First-principles data

We ran r2SCAN meta-GGA on Ca3IrO6 (space group P2_1/c, no. 14) and found that its ΔHf is -2.36 eV/atom.
When RbLaTiO4 (space group P4/nmm) is calculated with r2SCAN meta-GGA, the calculated density is 5.38 g cm⁻³, the E_compound − E_competing phases is -8 meV per atom and the atomization energy per atom is 6.19 eV/atom.
We ran HSE06 hybrid DFT on CsVCl3 (space group P63/mmc) and found that its calculated band gap is 4.35 eV.
When Y2Mg2N3Cl (space group R-3m, no. 166) is calculated with r2SCAN meta-GGA, the ΔHf is -1.65 eV/atom.
When K2NaS3 (space group Amm2, no. 38) is calculated with r2SCAN+rVV10, the total magnetic moment per atom is 0.00 μB per atom.
We ran r2SCAN+rVV10 on Na2ThF6 (space group P321) and found that its ΔHf is -3.87 eV/atom.
When layered antiperovskite Li7O2Br3 is calculated with r2SCAN meta-GGA, the r2SCAN-calculated ε_inf is 3.28.
We ran r2SCAN meta-GGA on W9O25Cl4 (space group P-1, no. 2) and found that its calculated band gap is 2.20 eV.
We ran DFT (PBE) on CsNbCl6 (space group R-3, no. 148) and found that its calculated density is 2.70 g cm⁻³, its E_compound − E_competing phases is 6 meV per atom and its atomization energy per atom is 3.60 eV/atom.
We ran evGW0 on Li2MoS4 (space group I-42m, no. 121) and found that its calculated band gap is 3.12 eV.
We ran HSE06 hybrid DFT on Cs2CuIrBr6 (space group Fm-3m, no. 225) and found that its calculated minimum direct band gap is 1.39 eV.
When Sr2RhOsO6 (space group I4/m, no. 87) is calculated with r2SCAN meta-GGA, the calculated density is 7.64 g cm⁻³, the E_compound − E_competing phases is 8 meV per atom and the atomization energy per atom is 5.39 eV/atom.